Simulation summary

AgMgPdSn (F-43m) by DFT (PBEsol) -> average DOS within approximately ±0.2 eV of the Fermi level 0.259 states/eV per atom, Fermi velocity averaged over the Fermi surface 10.81 10⁵ m/s, Voigt–Reuss–Hill shear modulus 26.44 GPa, Hill-averaged Young's modulus 73.01 GPa, C11 112.5 GPa, C12 97.04 GPa
GaAlAs2 (R-3m) by DFT (PBEsol) -> average DOS within approximately ±0.2 eV of the Fermi level 0.503 states/eV per atom, Fermi velocity averaged over the Fermi surface 7.406 10⁵ m/s, Voigt–Reuss–Hill shear modulus 22.31 GPa, Hill-averaged Young's modulus 61.44 GPa, C11 111.1 GPa, C12 64.21 GPa
TiNbMo2 (Fm-3m) by DFT (PBE) (remark: doubtful) -> average DOS within approximately ±0.2 eV of the Fermi level 1.093 states/eV per atom
hexagonal magnesium diboride, under uniaxial strain of -1.5% in the [11-20] direction, other dimensions fixed by LDA (VWN) -> average DOS within approximately ±0.2 eV of the Fermi level 0.230 states/eV per atom, Fermi velocity averaged over the Fermi surface 8.470 10⁵ m/s